Computed values

Calculations on HfTi2C2As in P63/mmc with r2SCAN meta-GGA yield a shear modulus μ of 133 GPa and an elastic modulus of 326 GPa.
With r2SCAN meta-GGA, we obtain for a (10-11) slab of Ni3CoTe8 in R-3, No. 148 a work function Φ of 4.79 eV.
With r2SCAN meta-GGA, we obtain for Hf19Os25Ga11 in Fmm2, No. 42 a B0 of 232 GPa.
With r2SCAN+rVV10, we obtain for GdIn10GaGe6Te36 in P1, No. 1 a crystal density of 5.25 g/cm^3, a decomposition energy (negative if stable) of 137 meV atom⁻¹ and a cohesive energy of the solid of 2.94 eV/atom.
Calculations on Nb3WIr2Pt6 in Pmm2 with DFT (PBEsol) yield an average volume per atom of 15.2 Å3/atom.
Calculations on La6Ge(OH)2As4 in R-3m, No. 166 (no spin) with r2SCAN+D4 yield a crystal density of 5.41 g/cm^3 and a N(EF) of 0.235 per eV per atom.
With r2SCAN meta-GGA, we obtain for a (210) slab of TaWB2 in P21/m, No. 11 a r2SCAN-calculated energy of nondissociative adsorption of N2 of -0.77 eV.
Calculations on NaSc27Sb6N24 in P31m, No. 157 (face: (2 -1 8)) with DFT (PBEsol) yield a Wulff-averaged surface energy of 0.55 J/m2, a largest {hkl} Wulff area fraction of 65 %, a particle flatness (Wulff model) of 4.59, an elongation of the equilibrium crystal habit of 1, a Wulff crystal sphericity of 0.60 and a formation energy ΔEf for a 5 nm crystallite of -1.721 eV/atom.
With HSE06 hybrid DFT, we obtain for BiBeB3O7 in Pc a formation energy from the elements of -2.32 eV/atom.
With r2SCAN+U+rVV10, we obtain for a (110) slab of TlCu2O4 in I41/a, No. 88 (remark: may be polar) a surface formation energy of 1.47 J/m2.
With r2SCAN+rVV10, we obtain for Cs3SiB11H2 in C2/m, No. 12 an average volume per atom of 14.4 Å3/atom.
With r2SCAN meta-GGA, we obtain for a (10-12) slab of YCrTeO6 in P-31c, No. 163 (on: cation) (remark: with the H2O split) an E_ads(H2O) on a metal or metalloid ion of -1.57 eV and a cation-site adsorption energy of H2O relative to that of NH3 of -0.11 eV.
With r2SCAN meta-GGA, we obtain for Nb3Ir2B4 in Immm, No. 71 a shear modulus μ of 155 GPa and an elastic modulus of 396 GPa.
Calculations on KNa3Nb2SbAsO12 in C2/m, No. 12 with r2SCAN meta-GGA yield a crystal density of 4.24 g/cm^3 and a cohesive energy of the solid of 4.97 eV/atom.
With r2SCAN+rVV10, we obtain for a (130) slab of Sr8Sb5Br in I-4, No. 82 a surface formation energy of 0.67 J/m2.
Calculations on CsIr2As2 in I4/mmm, No. 139 with r2SCAN meta-GGA yield an average volume per atom of 24.1 Å3/atom.
With r2SCAN meta-GGA, we obtain for the (001) surface of CaCdO2 in P4/mmm a surface formation energy of 0.81 J/m2.
With r2SCAN+rVV10, we obtain for a (110) slab of Heusler Ru2TaGa in Fm-3m, No. 225 a work function Φ of 4.65 eV.
With r2SCAN meta-GGA, we obtain for Ca6In2O in Fm-3m, No. 225 an elongation of the equilibrium crystal habit of 1, a particle flatness (Wulff model) of 1, a Wulff-averaged surface energy of 0.71 J/m2, a formation energy ΔEf for a 5 nm crystallite of -0.859 eV/atom and a Wulff crystal sphericity of 0.98.
Calculations on a (110) slab of KGaSe2 in I4/mcm, No. 140 with r2SCAN+rVV10 yield a surface formation energy of 0.33 J/m2.
Calculations on LaLu(BO3)2 in R-3, No. 148 with r2SCAN+U, at the ground state's structure yield an estimated depth of the Ce³⁺ 5d level below the conduction band edge of 0.89 eV.
Calculations on ScCu4Ag in F-43m with r2SCAN meta-GGA yield a crystal density of 8.13 g/cm^3, a decomposition energy (negative if stable) of -44 meV atom⁻¹, a cohesive energy of the solid of 3.95 eV/atom and a N(EF) of 0.59 per eV per atom.
With r2SCAN meta-GGA, we obtain for Ti2Ta2Nb3B4C4 in Immm, No. 71 a crystal density of 8.62 g/cm^3, a decomposition energy (negative if stable) of 26 meV atom⁻¹, a cohesive energy of the solid of 7.51 eV/atom and a N(EF) of 0.26 per eV per atom.
With r2SCAN meta-GGA, we obtain for WAs2O7 in P1, No. 1 a shear modulus μ of 39 GPa and an elastic modulus of 101 GPa.